{"compound": "BN (boron nitride)", "space_group": "F-43m", "system": "Ni-on-B substitution (Ni_B)", "method": "r2SCAN with HSE06 band edges", "remark": "less sure for a partly filled d or f shell; the host's gap may be too narrow; this method missed its lab check", "transition level above valence band (+1/0) [eV]": 0.82, "transition level below conduction band (+1/0) [eV]": 4.97, "transition level above valence band (0/-1) [eV]": 3.15, "transition level below conduction band (0/-1) [eV]": 2.64, "transition level above valence band (-1/-2) [eV]": 5.16, "transition level below conduction band (-1/-2) [eV]": 0.63}